Computed values

ordered K0.5Na0.5NbO3 in P4mm, 1/1 superlattice; r2SCAN+rVV10; spectral reflectance at 589 nm 17.13 %; n at 589 nm 2.412; k (589 nm) 0.000; n at 193 nm 1.033; k (193 nm) 1.299 [measured: K0.5Na0.5NbO3 (alloy, Amm2): refractive index 2.23 (film, at 670 nm, along c, 298 K, approximate value, waveguide refractometry)]
Mo4Rh2CoNi in P21/m, 2 + 2 superlattice; DFT (r2SCAN); spectral reflectance at 589 nm 62.51 %; n at 589 nm 4.561; k (589 nm) 4.212; n at 193 nm 1.034; k (193 nm) 2.752
Ir1 Pb2 in Fm-3m; AM05; spectral reflectance at 589 nm 71.20 %; n at 589 nm 2.252; k (589 nm) 4.550; n at 193 nm 1.201; k (193 nm) 2.061
ordered Hg0.75Zn0.25Se0.25S0.25Te0.5 in P3m1, 1/1 superlattice; SCAN; spectral reflectance at 589 nm 30.61 %; n at 589 nm 3.331; k (589 nm) 0.667; n at 193 nm 1.758; k (193 nm) 2.044
CuHg2BSe4 in I-4; DFT-PBEsol; spectral reflectance at 589 nm 40.26 %; n at 589 nm 3.499; k (589 nm) 1.786; n at 193 nm 1.766; k (193 nm) 1.788
ordered In0.5Ga0.5As0.25P0.25Sb0.5 in P2, 1/1 superlattice; DFT-PBEsol; spectral reflectance at 589 nm 39.33 %; n at 589 nm 3.969; k (589 nm) 1.215; n at 193 nm 0.827; k (193 nm) 2.298
In1 K1 O2 in P6_3/mmc; HSE06+BSE; spectral reflectance at 589 nm 11.78 %; n at 589 nm 2.045
Mn1 Pt1 S2 Se2 in Cm, 1/1 superlattice; r2SCAN+rVV10; spectral reflectance at 589 nm 43.12 %; n at 589 nm 3.700; k (589 nm) 1.982; n at 193 nm 1.662; k (193 nm) 1.194
cubic SrGeO3; SCAN; spectral reflectance at 589 nm 13.18 %; n at 589 nm 2.118; k (589 nm) 0.191; n at 193 nm 2.273; k (193 nm) 0.208
Pd2 Pt1 Yb1 in P4/mmm; DFT (r2SCAN); spectral reflectance at 589 nm 55.53 %; n at 589 nm 2.917; k (589 nm) 3.301; n at 193 nm 1.511; k (193 nm) 1.986
Ga1 Ge1 Sc2 Ti2 in P4/nmm, 2/2 superlattice; AM05; spectral reflectance at 589 nm 52.97 %; n at 589 nm 3.090; k (589 nm) 3.091; n at 193 nm 1.658; k (193 nm) 2.644
Ce1 S4 Zr1 in P4/mmm, 1/1 superlattice; DFT (LDA); spectral reflectance at 589 nm 38.47 %; n at 589 nm 2.978; k (589 nm) 1.880; n at 193 nm 1.793; k (193 nm) 2.023
Al2 C1 Ir2 Ni4 in P4/mmm; TPSS; spectral reflectance at 589 nm 57.87 %; n at 589 nm 2.711; k (589 nm) 3.459; n at 193 nm 2.209; k (193 nm) 1.831
LuKF4 in P4/mmm; HSE06+BSE; spectral reflectance at 589 nm 5.201 %; n at 589 nm 1.591
ordered HfTa0.5Nb0.5Mn2 in P4/mmm, 1/1 superlattice; DFT (r2SCAN); spectral reflectance at 589 nm 54.41 %; n at 193 nm 1.332
VRu2Zn in Fm-3m; DFT (r2SCAN); spectral reflectance at 589 nm 67.08 %; n at 193 nm 0.962
TaPdPtNi in P4/mmm, 2 + 2 superlattice; DFT-PBEsol; spectral reflectance at 589 nm 56.53 %; n at 589 nm 5.079; k (589 nm) 3.127; n at 193 nm 1.318; k (193 nm) 2.280
Pt1 Zn3 in I4/mmm; DFT-PBEsol; spectral reflectance at 589 nm 52.32 %; n at 589 nm 3.232; k (589 nm) 3.034; n at 193 nm 1.226; k (193 nm) 2.115
LiSeAsS in Pm; DFT (LDA) (remark: doubtful); spectral reflectance at 589 nm 46.44 %; k (589 nm) 2.516
Zr4In2AlGa in Cmmm, 1 + 1 superlattice; r2SCAN+rVV10 (remark: doubtful: differences from other cells or methods may come from unequal k-meshes, smearings or other settings); spectral reflectance at 589 nm 47.20 %; n at 589 nm 3.127; k (589 nm) 2.580; n at 193 nm 1.627; k (193 nm) 2.540
CrMoAs4 in P-6m2, 1 + 1 superlattice; DFT (r2SCAN); spectral reflectance at 589 nm 45.65 %; n at 589 nm 4.376; k (589 nm) 1.817; n at 193 nm 1.363; k (193 nm) 2.425
Al2 As2 In1 N1 in P3m1; DFT (r2SCAN); spectral reflectance at 589 nm 26.30 %; n at 589 nm 3.075; k (589 nm) 0.290; n at 193 nm 1.766; k (193 nm) 2.247
Zr2FeZn in P4/mmm; DFT (r2SCAN); spectral reflectance at 589 nm 47.99 %; n at 589 nm 3.428; k (589 nm) 2.600; n at 193 nm 1.257; k (193 nm) 2.327
Ni1 Pd1 Si1 in P4/nmm; mBEEF; spectral reflectance at 589 nm 54.91 %; n at 589 nm 2.767; k (589 nm) 3.218; n at 193 nm 1.678; k (193 nm) 1.972